Formula, Symmetry, System, Method, Remark, Result
In2Ga3N3Bi2, No. 160, -, HSE06, -, average volume per atom 19 Å³/atom
Fr2TlInBr6, No. 225, -, PBEsol, -, elastic stiffness coefficient c44 3.00 GPa; νH 0.348; longitudinal sound speed in the polycrystalline material 2.234 km/s; vt (polycrystal) 1.077 km/s; Debye temperature ΘD from the average sound velocity 107.2 K
KNa2Sc3Se6, No. 8, -, HSE06, -, computed lowest direct bandgap 2.878 eV
ordered K0.5Na0.5BaBr3, No. 146, (0001) plane strained biaxially by -0.75%, r2SCAN+SOC, -, computed bandgap 5.1 eV
TeSe2, No. 92, -, r2SCAN, -, average volume per atom 32 Å³/atom
FeAgNi, I4mm, on the lattice of FeRhNi, LDA (VWN), -, computed bandgap 0.0 eV
ZrNiSi, No. 186, -, SOGGA, -, formation energy per atom -1.0 eV atom⁻¹
Al3PAs2, No. 44, -, PBEsol, -, "lowest zone-centre optic mode frequency (negative when imaginary) 92.18 1/cm; ε∞ (isotropic average) 9.099; average lattice thermal conductivity at 300 K 43.54 W/mK; mean phonon thermal conductivity κph at 300 K, excluding phonon-isotope scattering 43.54 W/mK; mean long-wavelength refractive index 3.016"
B2 TiRu, Pm-3m, -, SevenNet-0 (machine-learned potential), without LO-TO splitting, ω_max(Γ) 148 1/cm
ordered In0.6Ga0.2Al0.2As, No. 8, -, r2SCAN, -, vt (polycrystal) 2.583 km/s; Debye temperature ΘD from the average sound velocity 288.6 K
AuAg4Sn, C2/m, -, HSE06, -, bulk modulus B0 91 GPa
ordered Hf0.75Ti0.25RhBi, No. 215, -, AM05, -, bulk modulus B0 140 GPa